Calculated properties

## monoclinic MgZnCl4 (C2/m), 2D sheet, 1 layer
PBEsol+D3(BJ) results
valence band maximum below the vacuum level: 8.06 eV

## monoclinic Cd5HgSe3Te3 (Cm), (010) surface plane, 20.0 Å film
DFT-PBE results
valence band maximum below the vacuum level: 5.21 eV

## SnO2 (I-42d), (110) surface, 8.3 Å film
DFT-PBE results
valence band maximum below the vacuum level: 8.02 eV
experimental value: SnO2 (P42/mnm): ionisation energy = 8.6 eV

## MgGeN2 (R-3m), (11-20) surface, 7.4 Å film
DFT-PBE results
valence band maximum below the vacuum level: 4.27 eV

## SnF2 (Fm-3m), (111) surface, 16.7 Å film
DFT-PBEsol results
valence band maximum below the vacuum level: 5.61 eV

## alpha-quartz SiO2 (P3221), (0001) surface, 9.1 Å film
DFT-PBE results
valence band maximum below the vacuum level: 8.33 eV
experimental value: SiO2 (amorphous): ionisation energy = 9.4 eV

## Sn3STe2 (P-3m1), (10-10) surface, 15.0 Å film
DFT-PBEsol results
valence band maximum below the vacuum level: 4.28 eV

## trigonal MoSSe (P3m1), 2D sheet, 4 layers
SCAN results
remark: doubtful
valence band maximum below the vacuum level: 6.08 eV

## InGaS2, sheet
PBE+D3 results
remark: doubtful
valence band maximum below the vacuum level: 6.56 eV

## ZnTe, slab model of the (10-10) surface, about 11 Å thick, with S for the outermost Te
PBE+D3 results
valence band maximum below the vacuum level: 5.34 eV

## orthorhombic In3PSb2 (Imm2), (010) surface plane, 13.4 Å film
DFT-PBEsol results
valence band maximum below the vacuum level: 4.57 eV

## GaS, 2D sheet
PBE+D4 results
valence band maximum below the vacuum level: 6.25 eV